Computed values

SnAlNiMn (space group F-43m), in the unit cell of MnNiGaSn by MS2 -> density of states within about 0.2 eV of the Fermi energy 0.488 states/eV per atom, mean magnitude of the group velocity on the Fermi surface 4.507 10⁵ m/s, spin polarisation of the electronic states near the Fermi level 6.63 %, maximum atom-resolved spin moment 3.713 Bohr magnetons
Sn2Cu3Pd3 (space group R-3m), in the unit cell of Ni3Cu3Sn2 by LDA -> density of states within about 0.2 eV of the Fermi energy 0.284 states/eV per atom
Ni2PdCoGe4 (space group Pm), (001)-plane biaxial strain: -3.6% by r²SCAN+rVV10 -> density of states within about 0.2 eV of the Fermi energy 0.312 states/eV per atom
Ni2Fe3 (space group Immm) by WC -> density of states within about 0.2 eV of the Fermi energy 0.889 states/eV per atom, spin polarisation of the electronic states near the Fermi level -48.23 %, maximum atom-resolved spin moment 2.612 Bohr magnetons [lab value: Fe0.6Ni0.4 (alloy, Fm-3m): ordered moment 2.44 μB (polycrystal, for Fe, 298 K, disordered, neutron scattering)]
BiSnCuAu (space group P3m1) by GGA-PBEsol -> density of states within about 0.2 eV of the Fermi energy 0.432 states/eV per atom, mean magnitude of the group velocity on the Fermi surface 7.933 10⁵ m/s
Mo2TaHf (space group P4/mmm) by revPBE -> density of states within about 0.2 eV of the Fermi energy 1.262 states/eV per atom, mean magnitude of the group velocity on the Fermi surface 4.483 10⁵ m/s
AlBP2 (space group P-3m1) by r²SCAN+rVV10 -> density of states within about 0.2 eV of the Fermi energy 0.270 states/eV per atom
Al3Cu3Ir2 (space group P-6m2), at 2 GPa by GGA-PBE -> density of states within about 0.2 eV of the Fermi energy 0.409 states/eV per atom
1T-TiSe2 (space group P-3m1), (0001)-plane biaxial strain: -3.6% by r²SCAN+rVV10 -> density of states within about 0.2 eV of the Fermi energy 0.257 states/eV per atom, mean magnitude of the group velocity on the Fermi surface 4.439 10⁵ m/s, E_strain 29.21 meV atom⁻¹, average in-plane stress (tensile positive) -5.677 GPa
PbGe3 (space group C2/m), in the unit cell of SnGe3 by GGA-PBEsol -> density of states within about 0.2 eV of the Fermi energy 0.112 states/eV per atom
In2CuGeO6 (space group P-6m2) by LDA (remark: doubtful) -> density of states within about 0.2 eV of the Fermi energy 0.140 states/eV per atom, spin polarisation of the electronic states near the Fermi level 23.46 %
Al5Ag3 (space group Amm2) by r²SCAN+D4 -> density of states within about 0.2 eV of the Fermi energy 0.319 states/eV per atom
SnRuSr2O6 (space group C2/m) by GGA-PBEsol -> density of states within about 0.2 eV of the Fermi energy 0.488 states/eV per atom, spin polarisation of the electronic states near the Fermi level -98.93 %, maximum atom-resolved spin moment 1.345 Bohr magnetons
SnAgLi2 (space group F-43m) by LDA -> density of states within about 0.2 eV of the Fermi energy 0.248 states/eV per atom, mean magnitude of the group velocity on the Fermi surface 10.50 10⁵ m/s
Ni3Fe (space group Pmmm) by GGA-PBEsol -> density of states within about 0.2 eV of the Fermi energy 1.017 states/eV per atom, mean magnitude of the group velocity on the Fermi surface 2.735 10⁵ m/s, spin polarisation of the electronic states near the Fermi level -68.19 %, maximum atom-resolved spin moment 2.686 Bohr magnetons [lab value: Fe0.25Ni0.75 (Pm-3m): ordered moment 3.1 μB (single crystal, for Fe, 300 K, atomically ordered, neutron scattering)]
Ni3Ru3Sc2C2 (space group P-4m2), (001)-plane biaxial strain: -2% by r²SCAN -> density of states within about 0.2 eV of the Fermi energy 0.596 states/eV per atom, E_strain 12.62 meV atom⁻¹, average in-plane stress (tensile positive) -8.357 GPa